[r²SCAN] V3N2 (space group R-3c), (11-23) surface: E_surf = 2.23 J/m²
[PBEsol] Hf2Ge (space group I4/mcm), (103) surface plane: E_surf = 2.35 J/m²
[r²SCAN] Be8AlSn7As16 (space group I-4), (103) surface plane: E_surf = 0.87 J/m²
[r2SCAN+rVV10] ordered Hf0.25Ti0.75 (space group P6/mmm), (11-20) surface plane: E_surf = 2.43 J/m²
[r²SCAN] LiNbO3-type ZnSnO3 (space group R3c), (01-15) surface (remark: may be polar): E_surf = 1.65 J/m²
[r2SCAN+rVV10] Mg2VN3 (space group Cmc21), (010) surface plane: E_surf = 1.88 J/m²
[r2SCAN+rVV10] MgInPSe (space group R3m), (01-15) surface plane (remark: may be polar): E_surf = 0.97 J/m²
[r²SCAN] VO (vanadium(II) oxide) (space group Pmmn), (121) surface plane: E_surf = 1.94 J/m²
[r²SCAN] Y16Zn7SnS32 (space group P-43m), (100) surface plane: E_surf = 0.54 J/m²
[r2SCAN+rVV10] AgGaTeSe (space group Cc), (11-1) surface: E_surf = 0.44 J/m²
[r²SCAN] La2Ni3IrGe4 (space group P4mm), (101) surface, no spin: E_surf = 1.36 J/m²
[r²SCAN] Sr2Pd2Sb (space group C2/c), (31-1) surface plane: E_surf = 0.68 J/m²
[r²SCAN] A15 V3Ge (space group Pm-3n), (221) surface plane: E_surf = 2.37 J/m²
[r2SCAN+U] Y16Mo15SbO48 (space group P-1), (01-1) surface: E_surf = 1.53 J/m²
[r2SCAN+rVV10] TaW3 (space group Fm-3m), (110) surface plane: E_surf = 3.75 J/m²
[r2SCAN+rVV10] Rb2TiO3 (rubidium metatitanate) (space group Cmcm), (311) surface plane: E_surf = 0.58 J/m²
[r²SCAN] TlYTe4 (space group P4/nbm), (001) surface: E_surf = 0.16 J/m²
[r²SCAN] Cu3SbSe4 (space group I-42m), (110) surface: E_surf = 0.31 J/m²
[PBEsol] NbMo2O6 (space group P42/mnm), (110) surface plane: E_surf = 1.24 J/m²
[r²SCAN] Ba24Sr11ScO36 (space group Pmm2), (001) surface plane: E_surf = 0.43 J/m²
[r²SCAN] FeCo3Ni3 (space group R3), (11-20) surface plane: E_surf = 2.62 J/m²
[r²SCAN] Fe4Ga (space group I4/m), (231) surface plane (remark: perhaps lowered by a distortion): E_surf = 2.04 J/m²
[LDA] C54 titanium digermanide (space group Fddd), (101) surface plane: E_surf = 1.69 J/m²
[r²SCAN] BaNi2Ge2 (space group I4/mmm), (105) surface plane, no spin: E_surf = 0.79 J/m²
[r²SCAN] Mn5Fe2 (space group C2/c), (110) surface plane: E_surf = 1.88 J/m²
[r²SCAN] Pt2MnSi (space group Cmcm), (021) surface: E_surf = 1.56 J/m²
[r²SCAN] SrSi4O9 (space group P321), (02-21) surface plane (remark: perhaps lowered by a distortion): E_surf = 1.38 J/m²
[r²SCAN] Sc2V3O8 (space group C2/m), (101) surface plane: E_surf = 1.33 J/m²
[r2SCAN+rVV10] SmCo4Sn6 (space group I-42m), (001) surface plane: E_surf = 1.08 J/m²
[r²SCAN] GdNi2 (space group Fd-3m), (111) surface plane: E_surf = 1.55 J/m²
[r²SCAN] pyrochlore gadolinium titanate, (110) surface plane: E_surf = 1.05 J/m²
[r²SCAN] Pd3Cu (space group I4/mmm), (111) surface plane: E_surf = 1.71 J/m²